crystal	symmetry	case	method	remark	result
IrNiCu	I4mm, No. 107	at 5 GPa	DFT-LDA	-	V/N 11.5 Å³ per atom
MoRuNi2	I-4m2, No. 119	-	DFT (PBEsol)	-	lowest zone-center optical phonon frequency (negative if imaginary) 159.2 cm⁻¹; phonon-limited basal-plane resistivity at 300 K 24.84 μΩ cm; c-axis resistivity due to electron-phonon scattering at 300 K 21.80 μΩ cm; EPC constant λ 0.402; electron mean free path (EMFP) at 300 K 4.776 nm
In3Ga3Sb2As3P	Cm	-	r2SCAN meta-GGA	-	maximum zone-centre vibrational frequency of the computational cell 327.8 cm⁻¹; energy of mixing ΔE_mix (reference states: In3Ga3Sb2P4 and In3Ga3Sb2As4, both in space group Cm) 4.796 meV/atom
TaTiC	P31m, No. 157	-	HSE06 hybrid DFT	-	average DOS within approximately ±0.2 eV of the Fermi level 0.431 states/eV per atom
In4PAs2Sb	P-4m2	-	DFT (PBEsol)	-	V/N 29.0 Å³ per atom
Ba3ZnCdSb4	Cm	-	HSE12	-	V/N 34.4 Å³ per atom
MgIn2SnAs4	I-42m, No. 121	+1% (001) biaxial strain	r2SCAN meta-GGA	without LO-TO splitting	highest optical phonon frequency at Γ 283 cm⁻¹
La2SnN	R-3m, No. 166	-	HSE06 hybrid DFT	-	average DOS within approximately ±0.2 eV of the Fermi level 0.284 states/eV per atom; mean carrier speed at the Fermi energy 5.893 10⁵ m/s